WMo<sub>3</sub>S<sub>6</sub>Te<sub>2</sub> (P3m1, #156), Fe replacing Mo (Fe<sub>Mo</sub>) (site 1 of 3), on 1 of 9 sublattice sites by rVV10 → substitution energy 2.75 eV
EuFe<sub>4</sub>Al<sub>8</sub> (I4/mmm, #139) by DFT (PBEsol) → unit-cell parameter a 8.672 Å, lattice constant c 4.978 Å [measured: a = 8.846, c = 5.084 Å (CeMn4Al8 type)]